Computed values

K2LiS2Se2Ta in Fmm2, #42; r²SCAN+rVV10; bulk modulus B_0 24 GPa
Ge3SiO8 in Immm; DFT-r2SCAN; bulk modulus B_0 265 GPa
Zr3B4N in R-3m; DFT-PBEsol; bulk modulus B_0 254 GPa
BaO6RbWY in P42/mmc, #131; DFT-r2SCAN; bulk modulus B_0 146 GPa
S4Se6Si5 in I-4, #82; DFT-r2SCAN; bulk modulus B_0 11 GPa
NiPdRh2O6 in R3; r²SCAN+U; bulk modulus B_0 228 GPa
Ba2FeO6Sc in P63mc, #186; r²SCAN+U; bulk modulus B_0 107 GPa
AgAl2O4Pt in P2/m, #10; DFT-r2SCAN; bulk modulus B_0 199 GPa
Al2AuCuTe4 in I-42m, #121; r²SCAN+rVV10; bulk modulus B_0 59 GPa
Au3Pt in I4/mmm, #139; DFT-r2SCAN; bulk modulus B_0 180 GPa
AlFe4Mn3Si2V2 in P-3m1, #164; DFT-r2SCAN; bulk modulus B_0 249 GPa
F12Ga3K2Mg in Pn-3m, #224; DFT-r2SCAN; bulk modulus B_0 91 GPa